crystal	functional	minimum adsorbate–surface Ta–N distance [Å]	minimum Ta-Ta bond length between adsorbate and surface [Å]	minimum adsorbate–surface O–Ta distance [Å]	minimum adsorbate–surface N–Ta distance [Å]	longest intra-adsorbate Ta-O bond length [Å]	longest intra-adsorbate C-O bond length [Å]
Ta(CH3OH)(CH3O)N adsorbate on an ε-TaN(10-11) slab with N termination	rev-vdW-DF2	2.23	2.71	2.14	2.06	2.14	1.46